[RPBE on rescaled r2SCAN geometries] TaN (P-6m2), interstitial Cl, Cl takes a site of N and pushes that atom out, under 1 bar each of HCl and H2, if no compound forms (remark: not checked against measurements; the small cell strains the interstitial, raising its energy): log₁₀ solubility of Cl (Cl/host atomic ratio) at 100 °C = -140.9, log₁₀ solubility of Cl (Cl/host atomic ratio) at 400 °C = -80.4, log₁₀ solubility of Cl (Cl/host atomic ratio) at 800 °C = -52.3
[RPBE//rev-vdW-DF2] NH₃* → NH₂* + H* on Ir(111) with 1.9 hfac ligands per nm² preadsorbed, 1.61 nm² cell, hfac: hexafluoroacetylacetonate (remark: any barrier to entering the layer is left out): E_TS relative to the gas-phase reactant = 0.87 eV
[LAK on r2SCAN geometries] amorphous GaZnO_x (Ga/Zn = 2/1), O atom (bonded to 3 Ga and 1 Zn; 2.62 Å from the defect) (the higher in coupling of 2 such) at an O vacancy holding two H (charge 0; as two H on metals; the missing O was bonded to 2 Ga and 1 Zn; nearest metals Ga at 1.7 Å, Ga at 1.9 Å, Zn at 2.0 Å, Zn at 3.0 Å and Ga at 3.1 Å) (remark: such values missed their lab check; a learned potential made the glass): ¹⁷O quadrupolar coupling constant C_Q = 3.26 MHz
[HISS] V_Si with 2 H atoms added, near the interface of Si₂N₂O on Si(001), at a depth of 3.5 Å in the Si from interface 1 (remark: one site in one model; one charge is only metastable; includes a wider rearrangement of the stack; a broken-symmetry spin state; the same calculation in HSE06 missed its lab check): Fermi energy relative to the Si VBM at which charge states 0 and -1 are equally stable = 1.48 eV
[PBE0-D3(BJ)/SMD//B3LYP-D4] the aqueous cleavage of the Si-O bond of Si(OH)2F-OSi(OH)3 (a cluster model of SiO2) by acid hydrolysis with H3O⁺, 1 further explicit water, etchant at 1 mol/L, associative path (remark: this method missed its lab check; with so few waters the separated reactants lie too high, so the etchant seems too reactive): complexation free energy at 25 °C (reactant complex minus separated reactants) = 23.6 kJ mol⁻¹, first transition-state free energy referenced to the reactants at infinite separation (silicon–oxygen bond formation, 25 °C) = 63.8 kJ mol⁻¹, Gibbs free energy at 25 °C of adduct intermediate Int1 referenced to the infinitely separated reactants = 62.2 kJ mol⁻¹, ΔG of TS2 vs. separated reactants (H transfer, 25 °C) = 90.5 kJ mol⁻¹, Gibbs free energy change from the separated reactants to the second intermediate, an adduct, at 25 °C = 90.5 kJ mol⁻¹, TS3 free energy referenced to the free reactants (H transfer, 25 °C) = 90.4 kJ mol⁻¹
[r2SCAN on HSE06 geometries] wurtzite ZnO (P63mc), Pb on Zn's site, charge +1, spin 1/2, about C3v symmetry, nucleus: O with 3 Zn at 2.00 to 2.01 Å and 1 Pb at 2.19 Å, 2.19 Å from the atom with the most spin, mean of 4 alike: electric quadrupole interaction constant eQV_zz/h of O-17 = -1.90 MHz, site spin magnetisation (Voronoi-cell integration) = 0.154 electrons
[HSE06 on r2SCAN geometries] ZnS (zinc(II) sulfide) (F4̄3m), phosphorus on the sulfur site at the undissociated screw dislocation, Burgers vector 1/2⟨110⟩, line along ⟨110⟩, core structure: shuffle set, in the middle of a six-membered ring, one defect per 15.2 Å of line (remark: the same calculation in r2SCAN missed its lab check in Si): E_b to the dislocation (q = -1, E_b > 0 attractive) = 0.13 eV, E_b to the dislocation (q = +1, E_b > 0 attractive) = 2.03 eV
[ωB97X-D3(BJ)] gas-phase abstraction Nb((CH3)3CN)(N(CH3)2)3 + OH → Nb((CH3)3CN)(CH3NCH2)(N(CH3)2)2 + H2O: length of the first reactant's carbon–hydrogen bond undergoing reaction = 1.11 Å, Mayer bond order of the reacting C-H bond in the first reactant = 0.95, Hirshfeld atomic charge on niobium in reactant 1 = 0.78 e, Hirshfeld charge of the reaction-site C atom in the first reactant = -0.07 e
[HSE06 ΔSCF] SiO₂/Si₃N₄, N atom (bonded to 1 B at 1.49 Å and 2 Si at 1.77 Å; bonded to the added B; 5.2 Å into the amorphous Si3N4 from the interface) at a Si dangling bond (backed by three N) with B in place of the Si (charge -2; 6.6 Å into the amorphous Si3N4 from the interface) in a stack (remark: atoms' shifts narrowly missed their lab check; one small model of the interface; its carriers may lie in a trap of the stack's own): N 1s core-level shift (CLS) referenced to the same atom in the defect-free cell = -1.13 eV
[r²SCAN] amorphous InZnO_x (In/Zn = 5/1), H atom (neighbours Zn at 1.77 Å (which has 3 O), Zn at 1.95 Å (3 O), In at 1.97 Å (5 O); nearest O at 2.88 and 2.92 Å) at an O vacancy holding one H (charge +1; as H on metal; the missing O was bonded to 1 In and 2 Zn; nearest metals Zn at 1.8 Å, Zn at 1.9 Å, In at 2.0 Å, In at 3.2 Å and In at 3.7 Å) (remark: such values missed their lab check, which had only other elements; a learned potential made the glass): C_Q(²H) = -0.039 MHz, asymmetry η_Q of the quadrupole coupling tensor = 0.53
[binary-encounter-Bethe (BEB) theory on G0W0 levels//ωB97X-D3(BJ)] gaseous NO2, name: nitrogen dioxide (remark: not checked against measurements): incident electron energy at maximum ionization cross section = 104 eV
[PBEsol on HSE06 geometries] monoclinic hafnium dioxide, Hf-site Ba next to Hf-site Nb, charge 0, spin 1/2, about C1 symmetry, nucleus: Ba with 8 O at 2.41 to 3.27 Å, part of the defect, 4.42 Å from the atom with the most spin (remark: this charge is never the stable one; the isotropic part lacks core polarization): isotropic ¹³⁷Ba hyperfine coupling a = 76.2 MHz, anisotropic ¹³⁷Ba hyperfine parameter b (A∥ = a + 2b) = 33.0 MHz
[HSE06] Mg on Ga's site with added H near the interface of pseudomorphic Al0.25Ga0.75N on GaN(0001), 4.0 Å into the Al0.25Ga0.75N from interface 1, the Ga face, (0001), of GaN against Al0.25Ga0.75N (remark: one site in one model; not checked against measurements): binding energy (positive if bound) relative to interstitial H 5.0 Å into the Al0.25Ga0.75N (Fermi level at the VBM of GaN) = 0.87 eV, binding energy (positive if bound) relative to interstitial H 5.0 Å into the Al0.25Ga0.75N (Fermi level at mid-gap of GaN) = 1.00 eV, binding energy (positive if bound) relative to interstitial H 5.0 Å into the Al0.25Ga0.75N (Fermi level at the CBM of GaN) = 0.22 eV
[RPBE ΔSCF on r2SCAN+rVV10 geometries] clean W(110) surface, surface W atom (bonded to 10 W, and to As of the adsorbate; 0.1 Å above the adsorbate-free surface's top heavy atom) beside intact adsorbed AsH3, θ = 0.88 nm⁻² (remark: its lab check passed, but had no case like this; at best metastable, as a reacted form is lower): E_B(W 4f7/2) (E_F = 0, calibrated to one experimental line) = 31.07 eV, W 4f7/2 chemical shift referenced to the substrate's own W 4f7/2 line = -0.32 eV
[r2SCAN on HSE06 geometries] InGaZnO₄ (indium gallium zinc oxide) (P2/m), O vacancy defect next to an O vacancy defect, Ga and Zn ordered in rows, charge +1, spin 1/2, on the O site with 3 In and 1 Zn at a mean 2.12 Å and the O site with 3 In and 1 Zn at a mean 2.12 Å, about C2h symmetry, nucleus: Zn with 4 O at 1.93 to 2.17 Å, 3.75 Å from the atom with the most spin, mean of 2 alike (remark: this charge is never the stable one; the isotropic part lacks core polarization): ⁶⁷Zn isotropic hyperfine interaction A_iso = 18.6 MHz, axial hyperfine parameter b(⁶⁷Zn) (where A∥ = a + 2b) = 2.14 MHz
[LAK on r2SCAN geometries] amorphous InGaO_x (In/Ga = 1/1), O atom (bonded to 3 In and 1 Ga; 2.89 Å from the defect) at interstitial H (charge -1; as a hydroxyl; nearest metals Ga at 2.6 Å, In at 2.7 Å, In at 2.9 Å, In at 2.9 Å and Ga at 2.9 Å) (remark: such values missed their lab check; a learned potential made the glass; metals trap two of the electrons, and in HSE06 such forms are almost never as stable as charge +1): ¹⁷O quadrupolar coupling constant C_Q = 3.03 MHz